When the (11-20) face of Ni$_{2}$AuSn$_{4}$ (space group R-3m) (t$_{film}$ = 6.3 Å) is calculated with PBEsol, the work function is 4.42 eV.

We ran PBEsol on the (001) face of Ba$_{6}$Mg$_{2}$In (space group Fmmm) (t$_{film}$ = 9.1 Å) and found that its work function is 2.62 eV.

When the (100) face of Fe$_{2}$B (iron hemiboride) (space group I4/mcm) (t$_{film}$ = 10.0 Å) is calculated with r²SCAN (remark: doubtful), the work function is 3.37 eV. Experimentally, Fe2B (I4/mcm) has a work function of 3.3 eV.

When a slab cut parallel to the (100) plane of Ni$_{2}$Si (dinickel silicide) (about 8 Å thick, with palladium in place of the outermost nickel) is calculated with PBEsol, the work function is 4.86 eV.

When the (001) surface of Ni2B (space group Pnma) (9.3 Å film) is calculated with LDA, the work function is 5.16 eV.

When the (101) face of Mg$_{2}$Y$_{3}$Sc (space group P4/mmm) (t$_{film}$ = 13.9 Å) is calculated with r2SCAN+SOC (remark: doubtful: the cells may differ in a second way, such as a distortion that only some of them made, so their differences needn't come from the stated change), the work function is 3.26 eV.

We ran r2SCAN+rVV10 on the (100) surface of ThCr2Si2-type RbCo2Se2 (space group I4/mmm) (7.6 Å film) and found that its work function is 3.79 eV.

We ran PBEsol on the (10-10) surface of La3CrAl3Ge2 (space group P-62m) (12.4 Å film) and found that its work function is 2.78 eV.

We ran optB86b-vdW on the (110) face of NiAl$_{4}$ (space group I4/mmm) (t$_{film}$ = 7.8 Å) and found that its work function is 4.63 eV.

When the (110) face of Pt$_{4}$AuCu (space group P4/mmm) (t$_{film}$ = 7.8 Å) is calculated with vdW-DF3-opt1, the work function is 5.73 eV.

We ran HISS+SOC on the (11-20) face of BaAg$_{2}$Al (space group R-3m) (t$_{film}$ = 11.4 Å) and found that its work function is 3.15 eV.

When the (100) face of Ni$_{2}$CuAl (space group I4/mmm) (t$_{film}$ = 5.6 Å) is calculated with LDA, the work function is 4.92 eV.

We ran HSE06 on a slab cut parallel to the (001) plane of Y$_{3}$Cu$_{2}$Zn$_{4}$ (thickness ≈ 8 Å, indices referred to the ordered cell, Sc substituted for the outermost Y) and found that its work function is 3.55 eV.

When a bromine substitutional on selenium (next to 3 Ta) in a sheet of VTaCSe$_{2}$ (x_Br = 25%) is calculated with LDA (remark: doubtful), the work function is 4.39 eV.

We ran HSE06 on the (100) face of LaNi$_{2}$BiAs (space group P4/nmm) (t$_{film}$ = 6.6 Å) (remark: doubtful: the cells may differ in a second way, such as a distortion that only some of them made, so their differences needn't come from the stated change) and found that its work function is 3.90 eV.

We ran r²SCAN on the (11-20) face of Au$_{2}$AgZn (space group R-3m) (t$_{film}$ = 5.8 Å) and found that its work function is 4.47 eV.

We ran LDA on the (11-20) face of Zr$_{4}$GeC$_{2}$As (space group P-6m2) (t$_{film}$ = 8.4 Å) and found that its work function is 3.83 eV.

We ran LDA on the (001) face of SrFeN$_{2}$ (space group P2$_{1}$/c) (t$_{film}$ = 12.3 Å) and found that its work function is 2.57 eV.

When a slab cut parallel to the (11-20) plane of Y$_{2}$C (yttrium hypocarbide) (film thickness ~7 Å) is calculated with PBEsol, the work function is 2.79 eV.

When the (11-20) face of InGaTe (space group P3m1) (t$_{film}$ = 10.4 Å) is calculated with PBEsol, the work function is 4.05 eV.

When the (101) face of Ti$_{5}$Te$_{4}$ (space group I4/m) (t$_{film}$ = 6.9 Å) is calculated with PBEsol, the work function is 3.72 eV.

When a (110) film of MgPdAuZn (about 13 Å thick, with Ag for the outermost Au) is calculated with HSE06, the work function is 4.24 eV.

We ran r2SCAN+SOC on the (100) face of TaRu$_{2}$Ge (space group I4/mmm) (t$_{film}$ = 6.2 Å) and found that its work function is 4.51 eV.

We ran mBEEF on a slab cut parallel to the (110) plane of TiPt$_{2}$Al (film thickness ~8 Å) and found that its work function is 4.76 eV.

When a slab cut parallel to the (110) plane of PdAuIn$_{2}$ (about 12 Å thick, with antimony in place of the outermost indium) is calculated with HSE06 (remark: doubtful), the work function is 4.28 eV.

We ran HSE06 on the (010) face of La$_{3}$In$_{2}$Ga$_{2}$ (space group C2/m) (t$_{film}$ = 10.4 Å) and found that its work function is 3.07 eV.

We ran PBEsol on the (110) face of Mn$_{2}$Fe$_{3}$Pt$_{2}$Ni$_{3}$ (space group P4mm) (t$_{film}$ = 3.7 Å) (remark: not the ground state) and found that its work function is 4.81 eV.

We ran PBEsol on the (010) face of AuAgSn$_{2}$ (space group P2$_{1}$/m) (t$_{film}$ = 4.3 Å) (remark: doubtful: the k-mesh, or the interpolation on it, may be too coarse) and found that its work function is 4.41 eV.

We ran vdW-DF2 on the (100) face of VCr$_{7}$ (space group I4/mmm) (t$_{film}$ = 8.0 Å) and found that its work function is 5.04 eV.

We ran HSE06 on the (100) face of CoCuAl (space group P2$_{1}$/m) (t$_{film}$ = 3.8 Å) and found that its work function is 4.36 eV.

When the (11-20) face of Ti$_{4}$AlGeN$_{2}$ (space group P-6m2) (t$_{film}$ = 6.0 Å) is calculated with HSE06, the work function is 3.46 eV.

When the (10-10) face of Y$_{3}$IrAg$_{2}$ (space group P-3m1) (t$_{film}$ = 12.8 Å) is calculated with vdW-DF3-opt2, the work function is 3.58 eV.